First-principles data

Q: What does HSE06 ΔSCF on r2SCAN geometries give for a Zn atom (neighbours O at 1.87, 2.00 and 2.12 Å; H at 1.64 Å; nearest metal Ga at 2.95 Å; 1.64 Å from the defect) at interstitial H (charge -1; as H on metal; nearest metals Zn at 1.6 Å, In at 2.1 Å, Ga at 2.3 Å, Ga at 2.9 Å and Ga at 3.0 Å) in non-crystalline InGaZnO$_4$ formed by cooling at 270 kelvin per picosecond (remark: not checked against measurements; a learned potential made the glass; usually not the lowest form at this charge; without the cell's charged background, about 0.2 eV higher per unit of positive charge)?
A: The core-level Zn 2p binding-energy shift (relative to its element's mean in the defect-free film) is 0.02 eV.